First-principles data

[r2SCAN meta-GGA] Zr15Co13Bi15 (No. 160): shear modulus = 65 GPa, Young's modulus = 167 GPa
[r2SCAN+U] Bi17W3O34 (No. 1) (remark: the crystal is unstable): energy to give off O2 = 4.24 eV per molecule
[r2SCAN meta-GGA] Hf6TiN8 (No. 225): shear modulus = 185 GPa, Young's modulus = 448 GPa
[r2SCAN meta-GGA] Mg2Sc2Zr6C3N7 (No. 164): energy of formation = -1.55 eV/atom
[r2SCAN meta-GGA] TaV4C5 (No. 87), H interstitial: binding energy of one added H atom = -1.41 eV, volume that one added H atom takes up = 4.0 Å³, change of the cell's net moment with one H atom added = 0.00 μB
[r2SCAN meta-GGA] (NH4)4KMgZn6In2F21 (No. 5): computed band gap = 3.79 eV
[r2SCAN meta-GGA] TiCrC2 (No. 166) (remark: the magnetic order is undecided): largest atomic moment = 1.77 μB, magnetisation = 0.55 T, size of the spin polarisation at Fermi level = 71 %, lead of parallel spins over the best other order = 1 meV per magnetic atom
[r2SCAN meta-GGA] K4Ba4Pt15 (R3m): density = 12.34 g/cm³, energy above competing phases = 38 meV/atom, cohesive energy = 4.80 eV/atom, states at Fermi level = 0.37 per eV per atom
[r2SCAN+rVV10] monoclinic yttrium oxide (No. 12): energy of formation = -3.90 eV/atom; vs expt.: Y2O3 (Ia-3): formation enthalpy = -1908.5 kJ/mol
[r2SCAN meta-GGA] La17ScZn17GeSi18 (No. 25): density = 5.65 g/cm³, energy above competing phases = 23 meV/atom, cohesive energy = 4.11 eV/atom, states at Fermi level = 0.54 per eV per atom
[HSE06 hybrid DFT] Sb2SiO5 (No. 15): net moment = 0.00 μB/atom
[r2SCAN meta-GGA] LiMgZnBeScSe5 (No. 1): energy of formation = -1.34 eV/atom